First-principles data

We ran r²SCAN+rVV10 on a short-circuited Ir(110)/wurtzite AlN(0001)/Ir(110) capacitor (film: 8 cation layers, single domain, electrodes: FCC Ir strained to film, interfaces: abrupt, layer numbering: ascending in the direction of P) (remark: not checked against measurements) and found that its mean QTAIM charge of the cations in cation plane 1 is 2.39 e, its mean QTAIM charge of the cations in cation plane 2 is 2.40 e, its mean QTAIM charge of the cations in cation plane 3 is 2.40 e, its mean QTAIM charge of the cations in cation plane 4 is 2.40 e, its mean QTAIM charge of the cations in cation plane 5 is 2.40 e and its mean QTAIM charge of the cations in cation plane 6 is 2.40 e.
We ran PBEsol + Landauer transport on the bcc Mo(110) / 28.3 O atoms per nm² / bcc W(110) junction (listed from the bottom up, strained by up to 0.3%, close-packed rows parallel) (remark: the same calculation in r2SCAN missed its lab check on sharp joins of pure metals; an idealized interface; its magnetic state is unsure) and found that its RA of the spin-up channel alone is 37.0 fΩ m² and its spin-down channel area-specific resistance is 24.2 fΩ m².
When HCl adsorbed on the clean GaAs(110) surface (coverage 0.74 × 10¹⁴ cm⁻², molecular state) is calculated with r²SCAN+rVV10 (remark: at best metastable, as a reacted form is lower in r2SCAN+rVV10), the E_def,surf is 0.02 eV, the energy cost of distorting the adsorbate from its free geometry to its adsorbed geometry is 0.00 eV, the ΔE_int of the deformed adsorbate and slab is -0.35 eV, the nonlocal correlation contribution to the adsorption energy (dispersion) is -0.13 eV, the ΔZPE_ads is 0.03 eV and the highest adsorbate harmonic frequency is 2880 1/cm.
We ran rev-vdW-DF2 on a substitutional In atom in the top layer of Pt(111) and found that its In height above the topmost atoms of the clean surface is 0.35 Å, its off-centre displacement of the indium atom is 0.35 Å, its In–Pt NN distance is 2.83 Å, its Bader net atomic charge Q(In) is 0.86 e and its maximum atomic displacement d_max in the host is 0.05 Å.
We ran PBEsol + Boltzmann transport with a constant relaxation time on ZrNi4Zn [F-43m] (r2SCAN structure) (remark: the same calculation in r2SCAN missed its lab check on Hall coefficients for a constant mean free path) and found that its ordinary RH (295 K, B → 0) is 4.79 ×10⁻¹⁰ m³/C.
We ran r²SCAN+rVV10 on free-standing wz-ZnO(11-20) (bulk space group P6_3mc, thickness of 10 cation layers) (clean slab) (remark: not checked against measurements) and found that its mean nearest-neighbor cation–anion distance in cation layer 1 from the surface (two-face average) is 1.890 Å, its mean nearest-neighbor cation–anion distance in cation layer 2 from the surface (two-face average) is 1.966 Å, its mean nearest-neighbor cation–anion distance in cation layer 3 from the surface (two-face average) is 1.972 Å, its mean nearest-neighbor cation–anion distance in cation layer 4 from the surface (two-face average) is 1.970 Å and its mean nearest-neighbor cation–anion distance in cation layer 5 from the surface (two-face average) is 1.969 Å.
We ran RPBE//r²SCAN+rVV10 on the etch step *CoCl2 + *Cl → CoCl3(g) (the Co is an adatom, and takes Cl from the terrace) on Cl-covered Co(0001) (1.2 Cl atoms per nm² on the terrace) (in-plane supercell area: 0.84 nm2) (remark: not checked against measurements; a higher saddle may lie on the way; the saddle may be that of another motion) and found that its Ea is 0.55 eV and its activation energy of the reverse reaction, measured from the adsorbed products is 0.22 eV.
We ran PBEsol on perovskite-phase SrTiO3 with Hf occupying 1 of the Ti sites in 4 formula units ((001) epitaxial film at a biaxial misfit strain of +2%, P1 phase, pseudocubic axes chosen so that a ≤ b) (remark: not checked against measurements; for one orientation of the dopants; omits the quantum motion that keeps real SrTiO3 non-polar; includes local shifts around the defects) and found that its mean Ti polar displacement ⟨ua⟩ is 0.116 Å, its polar displacement parallel to b averaged over titanium sites is 0.117 Å and its mean polar off-centring of titanium along the c axis is 0.047 Å.
When the gas-phase dissociative electron attachment e⁻ + IrF(NH2) → IrF⁻ + NH2 is calculated with PBE0-D3(BJ)//ωB97X-D3(BJ) (remark: not checked against measurements; a ground state's spin is unsure), the thermochemical reaction threshold ΔE(0 K) is 2.00 eV.
When bis(cyclopentadienyl)dimethylhafnium adsorbed on a full inhibitor layer of (dimethylamino)trimethylsilane (bound by SiMe3(NMe2) + H* → SiC3H9* + C2H7N; 2.8 per nm²), less one molecule per cell, on amorphous SiO2 with 4.1 OH per 100 Å² of surface (1.45 nm² periodic slab model) is calculated with HSE06-D3(BJ)//r²SCAN+rVV10 (remark: not checked against measurements; one patch of a glass that a learned potential made; the slab has a lower form), the molecular ΔE_ads (negative for binding) is -0.86 eV.
When the (C_i–C_i) defect complex in diamond (carbon) (charge 0, atom: C with 3 C at 1.29 to 1.40 Å, part of the defect) is calculated with r²SCAN ΔSCF (remark: such values missed their lab check), the C 1s binding energy shift with respect to the pristine bulk is -2.44 eV, the initial-state contribution to the C 1s core-level shift relative to the perfect crystal is -2.34 eV and the final-state contribution to the C 1s core-level shift relative to the perfect crystal is -0.10 eV.
When an O atom (bonded to 3 In and 1 Zn; 2.91 Å from the defect) at an O vacancy (charge 0; the missing O was bonded to 3 In and 1 Zn; nearest metals In at 1.8 Å, Zn at 2.4 Å, In at 2.6 Å, In at 2.7 Å and In at 3.0 Å) in amorphous ternary oxide containing indium and zinc in a mole ratio of 5 to 1 is calculated with r2SCAN (remark: not checked against measurements; a learned potential made the glass; it may ionize in a larger cell; with the core hole its sign may differ), the O 1s binding energy shift in the initial-state approximation, relative to the O mean in the pristine film is 0.36 eV and the initial-state O 1s core-level shift (CLS) from the same atom's binding energy in the pristine structure is 0.25 eV.
We ran r²SCAN-D4//ωB97X-D3(BJ) on the gas-phase dissociative electron attachment e⁻ + InCl3(PMe3) → InCl2(PMe3)⁻ + Cl (remark: not checked against measurements) and found that its thermochemical reaction threshold ΔE(0 K) is 1.57 eV.
We ran RPBE//rev-vdW-DF2 on the reaction Al(CH3)Br* → AlBr* + CH3* on Al-terminated γ-TiAl(110) and found that its ETS − EIS, with the adsorbed reactant as initial state is 0.43 eV.
We ran r²SCAN+rVV10 on a surface F atom (bonded to Si of the adsorbate; 0.5 Å above the adsorbate-free surface's top heavy atom) beside reacted SiHMe3 (split into C3H9FSi (with F from the slab, with no bond to the surface) and H (on Si)) on Si(100)-(2×1), with one F on each dimer atom (coverage 0.85 per nm²) (remark: other products may be lower) and found that its length of the F-Si bond to the adsorbed species is 1.64 Å.
When the (F_C–V_C) defect complex in 4H-silicon carbide [P6_3mc] (4H stacking, Q = +1 e, at C positions with 4-fold (1.89 Å) and 4-fold (1.88–1.90 Å) Si coordination) is calculated with r2SCAN (remark: such values missed their lab check), the average initial-state C 1s core-level shift (CLS, binding-energy scale) from pristine bulk for 2 atoms in the shell 2.7 Å from the defect center, lower in value of the shell's 2 environments is 0.27 eV, the initial-state ΔEB(C 1s) w.r.t. perfect crystal (avg. of 2 atoms at r = 2.7 Å from defect center, higher-valued of 2 site types at this r) is 0.64 eV, the average change in carbon 1s binding energy from its perfect-crystal value for 2 atoms 3.3 Å from the defect center (initial-state approximation) is 0.69 eV, the average change in carbon 1s binding energy from its perfect-crystal value for 2 atoms 3.4 Å from the defect center (initial-state approximation) is 0.74 eV and the initial-state chemical shift of the carbon 1s binding energy for one atom 4.6 Å from the centre of the defect, referenced to the perfect lattice is 0.65 eV.
When interstitial hydrogen in amorphous indium gallium oxide (In:Ga = 3:1) is calculated with r2SCAN (remark: a learned potential made the glass; probably too shallow; leaves out levels buried in the valence band; some of its traps are shallow in r2SCAN, and may ionise in a larger cell), the standard deviation over sites of the occupied Kohn-Sham level of H, charge -1 is 0.22 eV.
When gaseous Ru(allyl)Br(CO) (name: (allyl)bromo(carbonyl)ruthenium) is calculated with ωB97X-D3(BJ), the length of the shortest bond between central Ru and ligand C is 1.788 Å, the maximum centre-to-ligand Ru–C distance is 2.137 Å, the Ru–Br distance is 2.386 Å, the Br-Ru-C bond angle is 103 degrees, the Br-Ru-allyl angle is 161 degrees and the C-Ru-allyl angle is 96 degrees.
We ran optB86b-vdW on r²SCAN geometries on Mn on N's site in TiN [Fm-3m] (rich limits set by the pure elements or spontaneous vacancies, ignoring other compounds) (remark: not checked against measurements) and found that its Mn impurity formation energy in the Ti-rich limit, referenced to bulk Mn is 4.61 eV and its Mn impurity formation energy in the N-rich limit, referenced to bulk Mn is 7.12 eV.
When the gas-phase dissociative electron attachment e⁻ + FeCp(SiH3)(CO) → FeCp(CO)⁻ + SiH3 is calculated with r²SCAN-D4//ωB97X-D3(BJ) (remark: not checked against measurements), the thermochemical reaction threshold ΔE(0 K) is 1.25 eV.
We ran LAK on r²SCAN geometries on an In atom (bonded to 6 O; 2.97 Å from the defect) at interstitial H (charge -1; as a hydroxyl; nearest metals Zn at 2.5 Å, Ga at 2.6 Å, Ga at 2.6 Å, Zn at 2.7 Å and In at 3.0 Å) in InGaZnO4 with an amorphous structure (remark: such values missed their lab check, which had only other elements; a learned potential made the glass; it may ionize in a larger cell; metals trap two of the electrons, and in HSE06 such forms are almost never as stable as charge +1; includes a lasting rearrangement of the glass) and found that its ¹¹⁵In NMR quadrupolar coupling parameter C_Q is 184 MHz.
We ran optB88-vdW//rev-vdW-DF2 on SiCl3N(CH3)2(ads) → N(CH3)2(ads) + SiCl3(ads) on Mo5Si3(110) with Si termination (remark: the same calculation in rev-vdW-DF2 missed its lab check; only an estimate, as no saddle converged; further bonds break past the saddle) and found that its ETS − EIS, with the adsorbed reactant as initial state is 0.65 eV and its apparent activation energy relative to the gas-phase reactant is -0.08 eV.
When an O atom (bonded to 1 H at 0.97 Å and 1 Hf at 1.93 Å with an angle of 124°; 1.4 Å into the amorphous HfO2 from the interface) in a stack of a-HfO2 on monolayer MoS2 is calculated with HSE06 on HSE06+D3(BJ) geometries (remark: one small model of the interface), the q_IAO(O) in the ground state is -0.77 e.
We ran PBE0-D3(BJ)//ωB97X-D3(BJ) on gaseous GeH3(OiPr) (name: isopropoxygermane) (remark: not checked against measurements; the ion is at best metastable) and found that its adiabatic electron affinity (AEA) is -0.54 eV and its anion vertical electron detachment energy (VEDE) is 1.26 eV.